{"compound": "Hg₄ZnSeTe₄", "space_group": "R3m", "method": "Stillinger-Weber (force field)", "modulus of rigidity (Hill average) [GPa]": 16.14, "Young's modulus E in the Hill approximation [GPa]": 43.40, "elastic modulus C11 [GPa]": 72.23, "elastic modulus C12 [GPa]": 36.51, "elastic modulus C13 [GPa]": 32.65, "elastic modulus C33 [GPa]": 69.78}
{"compound": "Zn₂SnSiO₆", "space_group": "R3", "method": "HSE06@PBE", "computed direct gap Eg,dir [eV]": 4.045}
{"compound": "LiErNiSn", "space_group": "F-43m", "method": "DFT (PBEsol)", "net magnetization [Bohr magnetons per atom]": 0.71}
{"compound": "Sr₂NiPd", "space_group": "P6₃/mmc", "method": "hybrid DFT (HSE06)", "electronic density of states near the Fermi level (within about 0.2 eV) [states/eV per atom]": 0.416, "spin polarization near the Fermi level [%]": -8.87, "largest local magnetic moment (spin contribution) [μB]": 0.510}
{"compound": "BaSr₃SeTe₃", "space_group": "Amm2", "method": "mTASK", "remark": "doubtful", "electron band mass [mₑ]": 0.38}
{"compound": "Mo2Co2Al", "space_group": "Immm", "method": "hybrid DFT (HSE06)", "remark": "without LO-TO splitting", "highest Γ-point phonon frequency [cm⁻¹]": 425}
{"compound": "LaPdAuSn₂", "space_group": "P4/nmm", "system": "ε_[110] = +0.75%, uniaxial", "method": "DFT (r2SCAN)", "mean atomic volume [Å³/atom]": 23.5}
{"compound": "TiHf₂VO₈", "space_group": "C222", "system": "biaxially strained by +2% in the (100) plane, cell otherwise fixed", "method": "hybrid DFT (HSE06)", "remark": "doubtful", "computed bandgap [eV]": 1.93}